DFT results

LaY₄Ag₅ intermetallic (space group No. 123) by DFT (r2SCAN) → width of hyperbolic range 0.00 eV, mean interband ε2 from 800 to 2500 nm 29